Simulation summary

Calculations on Cu₄Lu₃Si₄ (Immm, no. 71) (r2SCAN structure, axes a < b < c) with r2SCAN+SOC yield a mean Fermi velocity vF of 6.30 ×10⁵ m/s.
With transition-state theory on r2SCAN+rVV10, we obtain for the reaction Mo(PhEt)2 → C16H19Mo* + H* (by C-H scission; Mo(PhEt)2 = bis(ethylbenzene)molybdenum) at a full inhibitor layer of butanethiol (bound by BuSH → C4H9S* + ½ H2; 5.9 per nm²), less one molecule per cell, on pristine Mo(110) (1.54 nm² cell, gas at 10 Pa) (remark: not checked against measurements; an unconfirmed saddle; with estimated vibrations) an Arrhenius activation energy Ea with the adsorbed state as initial state, T = 250 °C of 1.49 eV, a log10 of the pre-exponential factor for the reaction from the adsorbed state in s⁻¹ at 250 °C of 12.5, a log10[k(250 °C)/s⁻¹] for the adsorbed precursor state reacting of -1.9 and a log10 of the reverse rate constant in s⁻¹ at 250 °C of 5.8.
With B2GP-PLYP-D3(BJ)//ωB97X-D3(BJ), we obtain for gaseous WCp(CO)2⁻ (triplet, anion of: dicarbonyl(cyclopentadienyl)tungsten) (remark: a ground state's spin is unsure) an E(singlet) − E(triplet) of -0.20 eV.
Calculations on the O recoil in HfO₂ (monoclinic baddeleyite structure, axes a < b < c, β = 99°, bonded to 3 Hf, 192-atom cell at 0 K, kicked along [0.79 -1 0.68], 33° from pointing at a bonded neighbour, on a line that passes 1.0 Å from the O atom 2.6 Å ahead, one trajectory after a recoil of 29.7 eV) with r2SCAN molecular dynamics yield an E_pot(t = 28.05 fs) − E_pot(perfect crystal) of 17.35 eV, an E_pot(t = 41.64 fs) − E_pot(perfect crystal) of 19.78 eV, an E_pot(t = 62.87 fs) − E_pot(perfect crystal) of 17.47 eV, an E_pot(t = 93.45 fs) − E_pot(perfect crystal) of 17.70 eV, an E_pot(t = 139.97 fs) − E_pot(perfect crystal) of 17.63 eV and an E_pot(t = 209.62 fs) − E_pot(perfect crystal) of 15.27 eV.